DFT results

Task: estimate the r2SCAN result for an O vacancy with added F near the interface of SiO2 on the polar faces of 4H-SiC (5.0 Å into the amorphous SiO2 from interface 1, the Si face, (0001), of 4H-SiC against SiO2) (remark: one site in one model; not checked against measurements).
Answer: passivation reaction energy (negative if exothermic) exchanging atoms with F2 molecules (Fermi level at mid-gap of 4H-SiC) -4.47 eV and passivation reaction energy (negative if exothermic) from HF, releasing 1/2 H2 (Fermi level at mid-gap of 4H-SiC) -1.66 eV